α-quartz SiO2(10-10) with 7.6 vicinal silanols per nm², etch step (*O)2Si(OH)2 + H2O(g) → (*O)Si(OH)3 + *OH (H2O breaking the Si-O back bond; once the site has reacted with 1 H2O), 1.31 nm² cell by r2SCAN+rVV10 -> ΔE<sub>ZPE</sub>, adsorbed reactant to TS -0.07 eV, ZPE(TS) − ZPE(separated reactants) 0.05 eV, zero-point vibrational energy (ZPVE) correction to the pre-reaction adsorption energy 0.12 eV, ΔE<sub>ZPE</sub> for forming the product from the separated reactants 0.09 eV